{"formula": "Pt4CuZn5", "sg": "P4/mmm, no. 123", "xc": "r²SCAN", "dNN(Cu–Zn) [Å]": 2.55, "dNN(Pt–Zn) [Å]": 2.64}